## tetragonal TcBa₂S₄ [I4/mmm, tetragonal]
DFT-r2SCAN results
near-Fermi-level density of states (DOS, window half-width ≈ 0.2 eV): 0.433 states/eV per atom

## orthorhombic MnFe<sub>3</sub>PtNi [No. 25], at 2.5 GPa
DFT-PBEsol results
remark: doubtful
near-Fermi-level density of states (DOS, window half-width ≈ 0.2 eV): 0.935 states/eV per atom
electron spin polarization in an energy window around E<sub>F</sub>: -12.88 %
largest single-site spin moment (m<sub>max</sub>): 2.600 Bohr magnetons

## tetragonal CuMo<sub>8</sub> [No. 139]
SG4 results
near-Fermi-level density of states (DOS, window half-width ≈ 0.2 eV): 0.780 states/eV per atom

## EuGe2-type BaSi<sub>2</sub>, -1.5% biaxial strain in the (11-20) plane
r2SCAN+D3(BJ) results
near-Fermi-level density of states (DOS, window half-width ≈ 0.2 eV): 0.305 states/eV per atom
average v<sub>F</sub>: 5.948 10⁵ m/s

## tetragonal TaW<sub>7</sub> [No. 123]
MS-PBEl results
near-Fermi-level density of states (DOS, window half-width ≈ 0.2 eV): 0.345 states/eV per atom

## orthorhombic CoPtNi<sub>3</sub>Al<sub>3</sub> [No. 38]
BEEF-vdW results
near-Fermi-level density of states (DOS, window half-width ≈ 0.2 eV): 0.617 states/eV per atom

## NbW5Mo [Fmm2], +2.25% biaxial strain in the (001) plane
DFT-HSE06 results
near-Fermi-level density of states (DOS, window half-width ≈ 0.2 eV): 0.336 states/eV per atom
energy relative to the unstrained structure: 24.26 meV atom⁻¹
mean biaxial stress (tension positive): 10.23 GPa

## tetragonal Ag<sub>2</sub>CuIn [No. 123]
PBEsol+SOC results
near-Fermi-level density of states (DOS, window half-width ≈ 0.2 eV): 0.294 states/eV per atom

## monoclinic Cu<sub>2</sub>HgSnSTe<sub>3</sub> [No. 8], +3% uniaxial strain along [010], other dimensions held
DFT-r2SCAN results
near-Fermi-level density of states (DOS, window half-width ≈ 0.2 eV): 0.044 states/eV per atom
energy relative to the unstrained structure: 6.128 meV atom⁻¹
uniaxial stress (tension positive): 2.411 GPa

## Ta7Cr [Pmmm]
DFT-PBEsol results
near-Fermi-level density of states (DOS, window half-width ≈ 0.2 eV): 1.104 states/eV per atom

## trigonal Nb<sub>4</sub>W<sub>2</sub>Ta<sub>3</sub> [No. 164], on the lattice of Nb4W2Mo3
DFT-r2SCAN results
remark: doubtful
near-Fermi-level density of states (DOS, window half-width ≈ 0.2 eV): 0.937 states/eV per atom

## A15 V<sub>3</sub>Au [No. 223], +2% uniaxial strain along [110]
MS-B86bl results
near-Fermi-level density of states (DOS, window half-width ≈ 0.2 eV): 1.608 states/eV per atom

## cubic Pt<sub>7</sub>Pd [No. 225], at 6 GPa
WC results
near-Fermi-level density of states (DOS, window half-width ≈ 0.2 eV): 1.816 states/eV per atom

## trigonal KSc<sub>2</sub>Cl<sub>6</sub> [No. 162]
DFT-PBEsol results
near-Fermi-level density of states (DOS, window half-width ≈ 0.2 eV): 0.932 states/eV per atom

## Ag2Cd2InGa [Pm]
optB88-vdW results
near-Fermi-level density of states (DOS, window half-width ≈ 0.2 eV): 0.304 states/eV per atom

## hexagonal Ti<sub>2</sub>CrRuN<sub>4</sub> [No. 187]
DFT-HSE06 results
near-Fermi-level density of states (DOS, window half-width ≈ 0.2 eV): 0.374 states/eV per atom

## orthorhombic Mg<sub>2</sub>PdO<sub>3</sub> [No. 71], +2.25% shear strain between [100] and [010]
mBEEF results
near-Fermi-level density of states (DOS, window half-width ≈ 0.2 eV): 0.577 states/eV per atom

## trigonal TaSnPtS<sub>6</sub> [No. 156]
r2SCAN+rVV10 results
near-Fermi-level density of states (DOS, window half-width ≈ 0.2 eV): 0.222 states/eV per atom

## α-MoB
DFT (LDA) results
near-Fermi-level density of states (DOS, window half-width ≈ 0.2 eV): 0.334 states/eV per atom

## FeAuPdMn [I-4m2]
DFT (LDA) results
near-Fermi-level density of states (DOS, window half-width ≈ 0.2 eV): 1.049 states/eV per atom
average v<sub>F</sub>: 2.045 10⁵ m/s
electron spin polarization in an energy window around E<sub>F</sub>: 57.95 %
largest single-site spin moment (m<sub>max</sub>): 3.348 Bohr magnetons

## tetragonal Ni<sub>3</sub>Pt<sub>4</sub>Cu [No. 123], +2% uniaxial strain along [001]
DFT-r2SCAN results
near-Fermi-level density of states (DOS, window half-width ≈ 0.2 eV): 0.899 states/eV per atom
electron spin polarization in an energy window around E<sub>F</sub>: -58.66 %
largest single-site spin moment (m<sub>max</sub>): 1.010 Bohr magnetons

## tetragonal Ti<sub>2</sub>MnFeIr<sub>2</sub>Al<sub>2</sub> [No. 115], on the lattice of Hf2MnFeIr2Al2
SCAN+rVV10 results
near-Fermi-level density of states (DOS, window half-width ≈ 0.2 eV): 0.594 states/eV per atom
electron spin polarization in an energy window around E<sub>F</sub>: -2.94 %
largest single-site spin moment (m<sub>max</sub>): 3.511 Bohr magnetons

## trigonal CaPdPO<sub>6</sub> [No. 149], -1.2% biaxial strain in the (0001) plane
r2SCAN+rVV10 results
remark: doubtful: the average over energy may be far from the value at the Fermi level itself, and can even change the other way
near-Fermi-level density of states (DOS, window half-width ≈ 0.2 eV): 0.649 states/eV per atom

## rhombohedral TiNb<sub>2</sub>Ir<sub>4</sub>Al [No. 166]
DFT-r2SCAN results
near-Fermi-level density of states (DOS, window half-width ≈ 0.2 eV): 0.700 states/eV per atom